Computed values

Within r2SCAN+U, gallium tantalum fluoride (GaTaF6) (R-3) is found to have a volumetric mass density of 4.27 g/cm^3 and a formation energy ΔEcp relative to the most competing phases of 42 meV/atom.
rubidium vanadium oxide (Rb2VO3) (Cmcm) was studied in r2SCAN+U, where its volumetric mass density equals 3.71 g/cm^3 and its formation energy ΔEcp relative to the most competing phases equals 64 meV/atom.
Within DFT (PBE), NaBi3O4(IO3)2 (P1) is found to have a volumetric mass density of 6.24 g/cm^3, a formation energy ΔEcp relative to the most competing phases of 28 meV/atom and a cohesive energy per atom of 3.55 eV per atom.
Within r2SCAN meta-GGA, Ca4CoO5 (R-3m) is found to have a volumetric mass density of 3.90 g/cm^3 and a cohesive energy per atom of 5.48 eV per atom.
Within r2SCAN meta-GGA, U4P5S3 (I4mm) is found to have a volumetric mass density of 8.27 g/cm^3, a formation energy ΔEcp relative to the most competing phases of -4 meV/atom, a cohesive energy per atom of 5.34 eV per atom and a D(EF) of 0.66 per eV per atom.
Within r2SCAN+U, Li5V2Si2O10 (Pmm2) is found to have a volumetric mass density of 3.08 g/cm^3 and a formation energy ΔEcp relative to the most competing phases of 87 meV/atom.
Within DFT (PBE), the Y-Mg-Cu compound YMgCu4 (F-43m) is found to have a volumetric mass density of 6.43 g/cm^3, a formation energy ΔEcp relative to the most competing phases of -33 meV/atom, a cohesive energy per atom of 3.54 eV per atom and a D(EF) of 0.42 per eV per atom.
sodium silver lutetium chloride (Na2AgLuCl6) (P21/c) was studied in r2SCAN meta-GGA, where its volumetric mass density equals 3.72 g/cm^3, its formation energy ΔEcp relative to the most competing phases equals 5 meV/atom and its cohesive energy per atom equals 3.71 eV per atom.
Within r2SCAN+rVV10, cupric chloride (CuCl2) (I-42d) is found to have a volumetric mass density of 3.25 g/cm^3, a formation energy ΔEcp relative to the most competing phases of 105 meV/atom and a cohesive energy per atom of 2.95 eV per atom. In experiments on CuCl2 (C2/m), the density is 3.39 g/cm³ (293 to 298 K) and the cohesive energy is 2.85 eV per atom (heats of formation).
Within r2SCAN+rVV10, ordered B2Se1.5S1.5 (P63/m) is found to have a volumetric mass density of 2.71 g/cm^3, a formation energy ΔEcp relative to the most competing phases of 55 meV/atom and a cohesive energy per atom of 4.54 eV per atom.
Within r2SCAN+rVV10, CdP8Te (P2) is found to have a volumetric mass density of 3.44 g/cm^3, a formation energy ΔEcp relative to the most competing phases of 27 meV/atom and a cohesive energy per atom of 3.30 eV per atom.
Within r2SCAN+U, potassium hexafluorostannate(IV) (K2SnF6) (C2/m) (ISPIN = 1) is found to have a volumetric mass density of 2.96 g/cm^3.
Within r2SCAN meta-GGA, lanthanum tungsten nitride (La3W2N7) (I4/mmm) is found to have a volumetric mass density of 8.90 g/cm^3, a formation energy ΔEcp relative to the most competing phases of 65 meV/atom, a cohesive energy per atom of 6.37 eV per atom and a D(EF) of 0.14 per eV per atom.
Within r2SCAN+U, Ba2NiTaO6 (R-3m) is found to have a volumetric mass density of 7.26 g/cm^3 and a formation energy ΔEcp relative to the most competing phases of 31 meV/atom.
sodium ozonide (NaO3) (Imm2) was studied in r2SCAN+rVV10, where its volumetric mass density equals 2.32 g/cm^3, its formation energy ΔEcp relative to the most competing phases equals 29 meV/atom and its cohesive energy per atom equals 3.08 eV per atom.
Within r2SCAN+rVV10, sodium lanthanum molybdenum sulfide (Na3La3Mo20S46) (P1) is found to have a volumetric mass density of 4.63 g/cm^3, a formation energy ΔEcp relative to the most competing phases of 35 meV/atom and a cohesive energy per atom of 5.00 eV per atom.
lanthanum neodymium iron oxide (LaNd3Fe4O12) (Pm) was studied in r2SCAN+U, where its volumetric mass density equals 6.82 g/cm^3 and its formation energy ΔEcp relative to the most competing phases equals 1 meV/atom.
Within r2SCAN+rVV10, calcium copper oxide (CaCu2O2) (I41/amd) is found to have a volumetric mass density of 5.16 g/cm^3, a formation energy ΔEcp relative to the most competing phases of 86 meV/atom and a cohesive energy per atom of 4.80 eV per atom.
Within r2SCAN meta-GGA, potassium copper selenide (KCuSe) (P4/nmm) is found to have a volumetric mass density of 4.41 g/cm^3, a formation energy ΔEcp relative to the most competing phases of 95 meV/atom and a cohesive energy per atom of 3.15 eV per atom.
manganese palladium germanide (MnPdGe) (P-62m) was studied in r2SCAN meta-GGA, where its volumetric mass density equals 8.42 g/cm^3, its formation energy ΔEcp relative to the most competing phases equals -28 meV/atom, its cohesive energy per atom equals 4.14 eV per atom and its D(EF) equals 0.41 per eV per atom.
KPO2F2 (I41) was studied in r2SCAN+rVV10, where its volumetric mass density equals 2.63 g/cm^3 and its cohesive energy per atom equals 4.70 eV per atom.
magnesium iron tungsten oxide (Mg2FeWO6) (R32) was studied in r2SCAN+U, where its volumetric mass density equals 5.90 g/cm^3 and its formation energy ΔEcp relative to the most competing phases equals 111 meV/atom.
Within r2SCAN meta-GGA, nickel tungsten nitride (NiWN2) (P63/mmc) is found to have a volumetric mass density of 11.79 g/cm^3, a formation energy ΔEcp relative to the most competing phases of 30 meV/atom and a cohesive energy per atom of 5.87 eV per atom.
CsSrBr3 (P4/mbm) was studied in optB86b-vdW, where its volumetric mass density equals 3.82 g/cm^3 and its formation energy ΔEcp relative to the most competing phases equals 12 meV/atom.
sodium bismuth gold oxide (Na2BiAuO4) (C2/m) was studied in r2SCAN meta-GGA, where its volumetric mass density equals 7.10 g/cm^3 and its cohesive energy per atom equals 3.51 eV per atom.
titanium dichloride (TiCl2) (P-3m1) was studied in r2SCAN+U, where its volumetric mass density equals 2.69 g/cm^3. As measured, it has a density of 3.13 g/cm³ (298 K).
lithium beryllium cobalt fluoride (Li2BeCo2F8) (I212121) was studied in r2SCAN+U, where its volumetric mass density equals 3.29 g/cm^3 and its formation energy ΔEcp relative to the most competing phases equals 56 meV/atom.
Within r2SCAN meta-GGA, Rb2V2OS2 (I4/mmm) is found to have a volumetric mass density of 4.08 g/cm^3 and a cohesive energy per atom of 4.30 eV per atom.
Within r2SCAN+U, Na4Li6Cr5F24 (Fddd) is found to have a volumetric mass density of 3.10 g/cm^3 and a formation energy ΔEcp relative to the most competing phases of 41 meV/atom.
potassium sodium antimonide (K2NaSb) (P6/mmm) was studied in DFT (PBE), where its volumetric mass density equals 1.80 g/cm^3 and its cohesive energy per atom equals 1.74 eV per atom.
thallium cadmium fluoride (Tl3CdF5) (C2/m) was studied in r2SCAN+rVV10, where its volumetric mass density equals 7.89 g/cm^3, its formation energy ΔEcp relative to the most competing phases equals 50 meV/atom and its cohesive energy per atom equals 3.48 eV per atom.
cubic double perovskite Sr2CrRuO6 was studied in r2SCAN+rVV10, where its volumetric mass density equals 6.07 g/cm^3, its formation energy ΔEcp relative to the most competing phases equals -59 meV/atom and its cohesive energy per atom equals 5.63 eV per atom.